First-principles data

w-AlN, complex of a missing Al atom and a Ca substitutional on Al (V_{Al}–Ca_{Al}), net spin moment: 2 μB for charge +2, 1 μB for charge +1
functional: DD-r2SCAN + one-dimensional multiphonon theory with HSE06 coupling
remark: the same atoms are lower as another defect; such values missed their lab check badly, and real capture can be far faster
direct NMP hole capture cross section, 300 K, charge state +1: 1.6e-18 cm²

reaction Ru(acac)2(CO)2* → Ru(CH3C(O)CHC(CH2)O)(acac)(CO)2* + H* on Ru(10-15) predosed with 10.6 B per nm², 1.69 nm² cell, acac: acetylacetonate
functional: harmonic transition-state theory on RPBE//rev-vdW-DF2
remark: the search may have missed a lower arrangement of the layer; may be too fast, as any rise to the separated fragments isn't counted
base-10 logarithm of the reactive sticking coefficient at 300 °C: -13.2

gas-phase dissociative electron attachment e⁻ + AsMe2(SiMe3) → AsMe(SiMe3)⁻ + CH3
functional: PBE0-D3(BJ)//ωB97X-D3(BJ)
remark: not checked against measurements
0 K thermochemical threshold energy: 1.43 eV

gaseous TeHI, name: hydridoiodotellurium
functional: binary-encounter-Bethe (BEB) theory on G0W0 levels//ωB97X-D3(BJ)
remark: not checked against measurements
peak position of the electron-impact ionization cross section: 50 eV

the reaction Ti(CH3CH(CH3)O)2* + H* → Ti(CH3CH(CH3)O)* + CH3CH(CH3)OH* on Si/Ti-terminated C54-TiSi2(131) (axes a < b < c)
functional: optB88-vdW//rev-vdW-DF2
remark: this method puts whole depositions too far uphill
reaction energy for separately adsorbed reactants and products: 1.78 eV

amorphous In-Ga mixed oxide with a molar In-to-Ga ratio of 2:1, In atom (bonded to 5 O; 3.55 Å from the defect) at an O vacancy with one H 4.1 Å away (charge -1; as H on metal; the missing O was bonded to 1 In and 2 Ga; the metals nearest to the vacant site are In at 1.6 Å, In at 1.6 Å, In at 2.9 Å, In at 3.2 Å and Ga at 3.5 Å)
functional: HSE06 on r2SCAN geometries
remark: such values missed their lab check, which had only other elements; a learned potential made the glass; metals trap two of the electrons, and in HSE06 such forms are almost never as stable as charge +1
indium-115 quadrupolar coupling C_Q: -231 MHz

bilayer of MoSiGeN4 (N-Ge-N-Mo-N-Si-N from the bottom) on MoSi2N4 in AbBcBbA BcCaCcB stacking, stacking notation starts at the bottom, capitals mark anions, common in-plane lattice imposed on the layers
functional: optB86b-vdW
remark: not checked against measurements
computed VBM–CBM gap: 0.9 eV

the aqueous cleavage of the Ti-O bond of Ti(OH)3-OTi(OH)3 (a cluster model of TiO2) by HF2⁻, 1 further explicit water, etchant at 1 mol/L, a path on which the metal first binds the new group
functional: LC-ωPBE-D3(BJ)/SMD//B3LYP-D4
remark: this method missed its lab check; includes the metal's uptake of water; the metal may hold too few waters; with so few waters the separated reactants lie too high, so the etchant seems too reactive; forms with a further bridge, which can be much lower, were left out
G(reactant complex) − G(separated reactants) at 25 °C: 5.1 kJ mol⁻¹
G_rel of the 1st TS (forming Ti–F bond, 25 °C, zero at separated reactants): 22.5 kJ mol⁻¹
G_rel of the 1st intermediate (intact bond, new metal-bound group other than H2O, T = 25 °C, referenced to separated reactants): -17.7 kJ mol⁻¹
Gibbs free energy change ΔG on going from the separated reactants to the second TS (Ti–F bond formation) at 25 °C: -9.8 kJ mol⁻¹
G(INT2) − G(separated reactants) at 25 °C (bond intact, new non-aqua ligand on the metal): -50.0 kJ mol⁻¹
Gibbs free energy change from the isolated reactants to transition state 3 (titanium–oxygen bond scission) at 25 °C: -6.6 kJ mol⁻¹

the second intermediate in the aqueous cleavage of the Si-N bond of Si(NH2)F2-N(SiH3)2 (a cluster model of silicon nitride) by HO2⁻ (keeping its O-O bond), 3 further explicit waters, etchant at 1 mol/L, associative path; at this point: adduct
functional: B3LYP-D4/C-PCM
r(Si–N_leaving): 1.745 angstrom
internuclear separation R(Si–O) of the new bond: 1.678 angstrom
bond angle between the newly attached and departing groups: 127 deg

HCOOH on the (111) surface of iridium precovered with 7.8 chlorine atoms per nm², simulation cell of 1.03 nm² in the surface plane
functional: rev-vdW-DF2
remark: the search may have missed a lower arrangement of the layer
net atoms-in-molecules (AIM) charge of the adsorbate: -0.02 e
work-function difference between the surface with and without the adsorbate: 0.11 eV
ω_max of the adsorbate (harmonic): 3377 cm-1

Pd substituting for one Si atom at a depth of 4.6 Å in Si-terminated NiSi2(111)
functional: BEEF-vdW on rescaled rev-vdW-DF2 geometries
remark: the same calculation in rev-vdW-DF2 missed its lab check on pure metals
substitutional formation energy E_form (Pd supplied by solid palladium, Si removed to solid silicon): -0.50 eV

α-Al2O3(0001) hydroxylated to 15.3 bridging OH/nm², reaction O-H* + YCp3 → O-Y(C5H5)2* + CpH (first ligand exchange), periodic cell with a 1.37 nm² cross section
functional: transition-state theory on rev-vdW-DF2//r2SCAN+rVV10
remark: r2SCAN+rVV10 missed its lab check on barriers
decadic logarithm of the unimolecular rate constant (s⁻¹) for reaction of the adsorbed complex at 100 °C: 1.2
decadic logarithm of the unimolecular rate constant (s⁻¹) for reaction of the adsorbed complex at 200 °C: 3.6
decadic logarithm of the unimolecular rate constant (s⁻¹) for reaction of the adsorbed complex at 300 °C: 5.2
decadic logarithm of the unimolecular rate constant (s⁻¹) for reaction of the adsorbed complex at 400 °C: 6.3

amorphous In-Ga oxide (In:Ga = 1:2), O atom (bonded to 1 In and 3 Ga at 1.93 to 2.15 Å), defect-free, quenched sample 4
functional: HSE06 on r2SCAN geometries
remark: such values missed their lab check; a learned potential made the glass
oxygen-17 quadrupolar coupling C_Q: 1.86 MHz

reaction 1/2 [CoCl2]2(g) + 1/2 Si2H6(g) → Co(s) + SiCl2(g) + 3/2 H2(g)
functional: ωB97M-V with measured sublimation enthalpies
remark: this method missed its lab check
enthalpy of reaction at 298 K: -0.52 eV

clean GaN(10-10), ordered monolayer of the alcohol C8H18O (R-OH → RO* + H*, R = octyl, H* on a surface anion), 1-molecule cell, 3.04 molecules/nm²
functional: optB88-vdW on rev-vdW-DF2 geometries
remark: this kind of calculation missed its lab check; such changes were mostly too negative
work function shift ΔΦ on coating (vacuum-level step, excluding band bending): -0.05 eV

HfZrO4 [Cmmm], Be on Zr's site
functional: r2SCAN with HSE06 band edges + a polaron self-interaction correction
remark: the host's gap may be too narrow; the carriers probably lie mostly on the host's atoms
ε(2+/−) − Ev: 1.08 eV
Ec − ε(2+/−): 4.22 eV
ε(−/2−) − Ev: 1.12 eV
Ec − ε(−/2−): 4.17 eV

cubic ZnTe [No. 216], complex of an Al substitutional on Zn and an Al substitutional on Zn (Al_{Zn}–Al_{Zn}), most stable geometry for each charge state
functional: HSE06 hybrid DFT
remark: the pair may not be bound; not checked against measurements
V_rel (q = +2, EF = VBM): 13.9 Å3
charge-state +2 relaxation volume, Fermi level pinned to the conduction band edge: 49.0 Å3
(dE_f/dε_∥)_min over orientations, (001) biaxial strain, tension positive, q = +2, EF = E_VBM: -39 meV/%
maximum dE_f/dε over defect orientations for biaxial tensile strain in the (001) plane, q = +2, EF at the VBM: -36 meV/%
lowest slope of formation energy vs. tensile strain among defect orientations, uniaxial stress along [110], charge +2, Fermi level at the valence band maximum: -19 meV/%
upper limit over orientations of the formation energy vs. tensile strain slope, uniaxial stress along [110], charge +2, Fermi energy at the valence band edge: -17 meV/%

reaction MoO(acac)2(OH)* + H* → MoO(acac)2* + H2O* on Mo(111), acac: acetylacetonate
functional: harmonic transition-state theory on optB88-vdW//rev-vdW-DF2
remark: the same calculation in rev-vdW-DF2 missed its lab check on barriers; close to its periodic image, so may depend on the cell's size; the barrier may be far too high, as the path may not begin at the reactant's lowest pose; only an estimate, as no saddle converged
log10 of the site-normalized forward rate constant in s⁻¹ at unit coverages, 200 °C: -16.8
log10 of the site-normalized forward rate constant in s⁻¹ at unit coverages, 300 °C: -11.6
log10 of the site-normalized forward rate constant in s⁻¹ at unit coverages, 400 °C: -7.9

the aqueous cleavage of the Si-N bond of Si(NH2)2(OH)-N(SiH3)2 (a cluster model of silicon nitride) by water (helped by NH3), 3 further explicit waters, etchant at 1 mol/L, associative path
functional: r2SCAN-D4/SMD//B3LYP-D4
remark: this method missed its lab check; probably overstates the barrier, as another protonated group would leave first; ωB97M-V's Si-N barriers are far below those from measured etch rates
ΔG‡(25 °C, largest rise from reactants or any earlier minimum, incl. off-path): 77.4 kJ mol⁻¹
log10 k (Eyring, per bond, k in s⁻¹, 25 °C, 1 M etchant): -0.8

AlP (F-43m) with C on 3.12% of the P sites (7.6×10²⁰ cm⁻³), periodic array of neutral dopants, at the undoped r2SCAN lattice, no spin-orbit coupling
functional: LAK on r2SCAN geometries
remark: the same calculation in HSE06 missed its lab check
computed change in Eg with doping (host-like valence edge to host-like conduction edge): -0.013 eV

reaction Ni(tmeda)Cl2* → Ni(tmeda)Cl* + Cl* on Ni/Si-terminated NiSi(111) precovered with 5.2 CH3 per nm², 1.54 nm² cell, tmeda: tetramethylethylenediamine
functional: RPBE//rev-vdW-DF2
remark: DFT didn't follow the whole path; may be bound too weakly, as this method favours another spin; it binds differently on the clean surface
ETS(covered) − ETS(clean), both relative to the gas phase: 2.66 eV

a-InGaZnO (In:Ga:Zn = 3:1:1) with one O atom replaced by N, mean across sites
functional: HSE06 (relaxed in HSE06)
remark: a learned potential made the glass; not checked against measurements, and a related check on crystals missed
effective electron correlation energy (U): -0.11 eV

amorphous In-Zn mixed oxide with a molar In-to-Zn ratio of 1:2, Zn atom (bonded to 4 O; 2.24 Å from the defect) at an O vacancy (charge +2; the missing O was bonded to 1 In and 3 Zn; nearest metals Zn at 1.6 Å, Zn at 2.2 Å, Zn at 2.2 Å, In at 3.2 Å and In at 3.3 Å)
functional: r2SCAN meta-GGA
remark: not checked against measurements; a learned potential made the glass; includes a lasting rearrangement of the glass; without the cell's charged background, about 0.2 eV higher per unit of positive charge; with the core hole its sign may differ
initial-state Zn 1s core-level binding energy shift relative to the Zn average in the defect-free film: -0.07 eV
initial-state Zn 1s core-level binding energy shift relative to the same atom in the defect-free structure: -0.09 eV

InP [F-43m], interstitial Ni at the P core of the 30° Shockley partial, Burgers vector 1/6⟨112⟩, line along ⟨110⟩, glide plane (111), core structure: glide set, with its core atoms paired along the line, one defect per 16.7 Å of line
functional: r2SCAN meta-GGA
remark: not checked against measurements
+1/0 charge-state transition energy in the bulk crystal, away from the dislocation, referenced to the bulk valence band edge: 0.49 eV

α-AlF3(01-12) + 1 AlF3, reaction Al* + 3 F* + 2 iPrOH(g) → AlF(OiPr)2(g) + 2 HF(g) at the added Al atom (originally bonded to 5 F), lateral cell area of 1.92 nm²
functional: ωB97M-V//r2SCAN+rVV10
remark: r2SCAN+rVV10 missed its lab check on which materials etch
overall energy of reaction per atom etched: 4.23 eV

Hf(NEtMe)4 adsorbed on bare Pd(111), molecular adsorbate, areal density 0.61 nm⁻²
functional: vdW-DF2
shortest interfacial Hf-Pd bond, adsorbate Hf to substrate Pd: 2.97 angstrom

the reaction W((CH3)3CN)2(N(CH3)2)2(g) + 6 O2(g) → W(s) + 12 CO(g) + 15 H2(g) + 2 N2(g)
functional: RPBE//rev-vdW-DF2
remark: this method missed its lab check, putting depositions too far uphill
E_elec(products) − E_elec(reactants): -5.10 eV
free energy change of the reaction at 200 °C, 1 bar of each gas: -23.12 eV
free energy change of the reaction at 300 °C, 1 bar of each gas: -26.12 eV
free energy change of the reaction at 400 °C, 1 bar of each gas: -29.14 eV

an extra Ti atom in amorphous Ta40W35Si25, relaxed from the largest voids, mean over sites
functional: PBEsol on r2SCAN geometries
remark: not checked against measurements; a learned potential made the glass; the glass settled further at some sites
heat of solution relative to bulk Ti: 0.58 eV

a-InGaZnO4 model prepared by cooling at 3 K/ps, O atom (bonded to 2 In and 1 Zn; 3.94 Å from the defect) at an O vacancy (charge +2; the missing O was bonded to 3 Ga; nearest metals Ga at 1.6 Å, Ga at 2.1 Å, Ga at 2.7 Å, Ga at 2.7 Å and In at 3.2 Å)
functional: HSE06 on r2SCAN geometries
remark: such values missed their lab check; a learned potential made the glass; includes a lasting rearrangement of the glass
oxygen-17 quadrupolar coupling C_Q: 6.45 MHz

slab of Ge(111) whose top-layer atoms are each capped with one H, etch step (*Ge)SiCl3 → *GeCl + SiCl2(g) (SiCl2 leaving), periodic slab with a lateral area of 1.25 nm²
functional: HSE06-D3(BJ)//r2SCAN+rVV10 with a ωB97M-V cluster correction
remark: r2SCAN+rVV10 missed its lab check on barriers; the products lie above the transition state; the saddle covers only part of the step
energy barrier: 1.95 eV
effective barrier (largest energy rise from an earlier to a later state along the pathway, including desorption): 2.20 eV

hexagonal La2O3 [P-3m1], Ti on La's site, charge +2, spin 1/2, about Cs symmetry, nucleus: O with 1 Ti at 1.83 Å and 3 La at 2.57 to 2.79 Å, 2.97 Å from the atom with the most spin, mean of 2 alike
functional: r2SCAN on HSE06 geometries
remark: in a test radical the isotropic part was over 25% off the all-electron value
¹⁷O A_iso: -6.93 MHz
uniaxial hyperfine constant b of the oxygen-17 nucleus (A∥ = a + 2b): -6.74 MHz

cleavage of the Si–N bond of the silicon nitride cluster model SiF3-NHSiH3 by HF in aqueous solution, no added explicit water, 1 mol L⁻¹ etchant, associative reaction path
functional: r2SCAN-D4/SMD//B3LYP-D4
remark: this method missed its lab check; no saddle was found, so a constrained structure stands in for it
ΔG‡(TS2) with respect to the separated reactants for Si–N bond scission at 25 °C: -21.7 kJ mol⁻¹